Computed values

| Compound | Symmetry | Case | Theory | Remark | Result |
|---|---|---|---|---|---|
| cubic InCuIrHf | F-43m | - | DFT (PBEsol) | - | theoretical energy gap 0.00 eV |
| Hg3NCl3 | Pm | - | hybrid DFT (HSE06) | - | wavenumber of the lowest-lying optical phonon at the Brillouin zone centre (negative if imaginary) 12.60 cm-1 |
| tetragonal barium tritelluride | P-42_1m | - | DFT (PBEsol) | doubtful: the cells may differ in a second way, such as a distortion that only some of them made, so their differences needn't come from the stated change | mean high-frequency relative permittivity 18.04 |
| GeSi3 | R3m | +1.6% biaxial strain in the (0001) plane | GFN1-xTB (tight binding) | - | E(ε) − E(0) 5.899 meV per atom; average in-plane normal stress (+ tensile, − compressive) 2.547 GPa |
| PtTe5 | Cmmm | at 1.5 GPa | optPBE-vdW | without LO-TO splitting | highest-frequency Γ mode without LO–TO splitting 152 cm-1 |
| rhombohedral TaScMg2O6 | R3 | +0.75% (0001) biaxial strain | hybrid DFT (HSE06) | - | theoretical lowest direct band-gap energy E_dir 6.243 eV |
| tetragonal Sn2CaSb | P4/mmm | -3% (001) biaxial strain | DFT (r2SCAN) | doubtful | average band velocity magnitude at EF 8.108 10⁵ m/s; E(ε) − E(0) 12.52 meV per atom |
| RbLi2YCl6 | R-3 | - | BLYP | - | theoretical lowest direct band-gap energy E_dir 5.367 eV |